DFT results

Q: What does PBEsol give for the (1 0 0) surface of orthorhombic Zn$_{4}$CdSSe$_{4}$ (Imm2, orthorhombic) (slab thickness = 6.0 Å)?
A: The average nearest-neighbour interatomic distance is 2.373 Å, the slab thickness between the outermost nuclei is 4.349 Å and the shortest interatomic distance is 2.249 Å.

Task: estimate the PBEsol result for the (1 1 0) surface of monoclinic PtRu$_{2}$ (C2/m, monoclinic) (slab thickness = 5.2 Å).
Answer: average nearest-neighbour interatomic distance 2.511 Å, slab thickness between the outermost nuclei 3.946 Å and shortest interatomic distance 2.436 Å

Task: estimate the PBE+D3(BJ) result for a sheet of Janus SnSSe (P3m1) (5 layers).
Answer: average nearest-neighbour interatomic distance 2.639 Å, z$_{max}$ − z$_{min}$ of the atomic positions 26.78 Å and avg. interlayer spacing 5.925 Å

Task: estimate the PBEsol result for the (1 0 0) surface of orthorhombic NiPtGeSi (Pmn2$_{1}$, orthorhombic) (slab thickness = 10.7 Å).
Answer: average nearest-neighbour interatomic distance 2.338 Å, slab thickness between the outermost nuclei 9.033 Å and shortest interatomic distance 2.269 Å

Q: What does PBEsol give for the (11-20) surface of rhombohedral indium gallium zinc oxide (R3m, rhombohedral) (slab thickness = 5.0 Å)?
A: The average nearest-neighbour interatomic distance is 1.936 Å, the slab thickness between the outermost nuclei is 3.554 Å and the shortest interatomic distance is 1.839 Å.

Task: estimate the r²SCAN result for the (11-20) surface of rhombohedral PbTh (R-3m, rhombohedral) (slab thickness = 3.5 Å).
Answer: average nearest-neighbour interatomic distance 3.264 Å, slab thickness between the outermost nuclei 1.516 Å and shortest interatomic distance 3.263 Å

Q: What does PBE give for the (11-20) surface of hexagonal NbSc (P-6m2, hexagonal) (slab thickness = 4.6 Å)?
A: The average nearest-neighbour interatomic distance is 2.788 Å, the slab thickness between the outermost nuclei is 3.239 Å and the shortest interatomic distance is 2.486 Å.

Q: What does PBE give for the (11-20) surface of hexagonal ordered Hf$_{0.5}$Zr$_{0.5}$N (P-6m2, hexagonal) (slab thickness = 7.9 Å)?
A: The average nearest-neighbour interatomic distance is 2.169 Å, the slab thickness between the outermost nuclei is 6.328 Å and the shortest interatomic distance is 2.073 Å.

Task: estimate the PBE+D3(BJ) result for a sheet of delta-GaSe (P63mc) (3 layers).
Answer: average nearest-neighbour interatomic distance 2.461 Å, z$_{max}$ − z$_{min}$ of the atomic positions 20.73 Å and avg. interlayer spacing 7.958 Å

Q: What does PBEsol give for the (1 1 0) surface of cubic boron monoarsenide (slab thickness = 6.8 Å)?
A: The average nearest-neighbour interatomic distance is 2.023 Å, the slab thickness between the outermost nuclei is 5.423 Å and the shortest interatomic distance is 1.999 Å.

Q: What does PBEsol give for the (010) surface of Cs4PdNiSb4 (C2/m) (15.1 Å film)?
A: The average nearest-neighbour interatomic distance is 2.951 Å, the slab thickness between the outermost nuclei is 13.83 Å and the shortest interatomic distance is 2.491 Å.

Q: What does PBEsol give for the (0 1 0) surface of orthorhombic NiPdGe$_{2}$ (Pmc2$_{1}$, orthorhombic) (slab thickness = 6.0 Å)?
A: The average nearest-neighbour interatomic distance is 2.410 Å, the slab thickness between the outermost nuclei is 4.735 Å and the shortest interatomic distance is 2.397 Å.

Task: estimate the PBEsol result for a film with its surfaces parallel to the (0001) planes of trisilicon tetranitride (thickness ~7 Å, As replacing the outermost N atoms).
Answer: average nearest-neighbour interatomic distance 1.791 Å, z$_{max}$ − z$_{min}$ of the atomic positions 8.249 Å and first-neighbor distance from a substitutional site to the film's host atoms 2.823 Å

Q: What does PBEsol give for the (1 0 0) surface of tetragonal SnMg$_{2}$SiN$_{4}$ (I-4, tetragonal) (slab thickness = 9.4 Å)?
A: The average nearest-neighbour interatomic distance is 1.865 Å, the slab thickness between the outermost nuclei is 8.612 Å and the shortest interatomic distance is 1.725 Å.

Q: What does LDA give for the (10-10) surface of rhombohedral TaVC$_{2}$ (R-3m, rhombohedral) (slab thickness = 4.4 Å)?
A: The average nearest-neighbour interatomic distance is 2.006 Å, the slab thickness between the outermost nuclei is 4.056 Å and the shortest interatomic distance is 1.917 Å.

Task: estimate the PBEsol result for the (10-10) surface of trigonal GaInCu$_{2}$O$_{4}$ (P-3m1, trigonal) (slab thickness = 5.4 Å).
Answer: average nearest-neighbour interatomic distance 1.876 Å, slab thickness between the outermost nuclei 4.824 Å and shortest interatomic distance 1.824 Å

Task: estimate the PBEsol result for the (10-11) surface of rhombohedral Al$_{4}$Ag (R-3m, rhombohedral) (slab thickness = 7.5 Å).
Answer: average nearest-neighbour interatomic distance 2.674 Å, slab thickness between the outermost nuclei 6.290 Å and shortest interatomic distance 2.650 Å

Task: estimate the LDA result for the (0 1 0) surface of orthorhombic Sn$_{2}$CuAu (Pnnm, orthorhombic) (slab thickness = 14.4 Å).
Answer: average nearest-neighbour interatomic distance 2.630 Å, slab thickness between the outermost nuclei 12.83 Å and shortest interatomic distance 2.573 Å

Task: estimate the PBE+D3(BJ) result for a sheet of MoSSe (C2/m) (1 layer).
Answer: average nearest-neighbour interatomic distance 2.442 Å, z$_{max}$ − z$_{min}$ of the atomic positions 3.449 Å, unit cell dimension a 3.215 Å and cell length b 5.557 Å

Task: estimate the PBE+D3(BJ) result for a 2D sheet of monoclinic Bi$_{2}$Sb$_{2}$S$_{3}$Te$_{2}$Se (Cm, monoclinic) (2L).
Answer: average nearest-neighbour interatomic distance 2.697 Å, z$_{max}$ − z$_{min}$ of the atomic positions 16.15 Å and avg. interlayer spacing 9.198 Å

Task: estimate the PBE result for a 2D sheet of ordered HfTe$_{1.75}$Se$_{0.25}$.
Answer: average nearest-neighbour interatomic distance 2.822 Å, z$_{max}$ − z$_{min}$ of the atomic positions 3.583 Å, unit cell dimension a 7.883 Å, mean bond length at the Se site for 3-fold coordination 2.676 Å and mean bond length at the Te site for 3-fold coordination 2.899 Å

Task: estimate the PBEsol result for the (1 0 1) surface of D0c AlPt$_{3}$ (slab thickness = 8.9 Å).
Answer: average nearest-neighbour interatomic distance 2.660 Å, slab thickness between the outermost nuclei 6.652 Å and shortest interatomic distance 2.650 Å

Q: What does PBE+D3(BJ) give for a 2D sheet of monoclinic WSSe (Cm, monoclinic) (1 ML)?
A: The average nearest-neighbour interatomic distance is 2.450 Å, the z$_{max}$ − z$_{min}$ of the atomic positions is 3.446 Å, the unit cell dimension a is 3.221 Å and the cell length b is 16.71 Å.

Task: estimate the PBE result for the (1 0 0) surface of tetragonal Al$_{4}$Ba (I4/mmm, tetragonal) (slab thickness = 13.7 Å).
Answer: average nearest-neighbour interatomic distance 2.858 Å, slab thickness between the outermost nuclei 11.65 Å and shortest interatomic distance 2.660 Å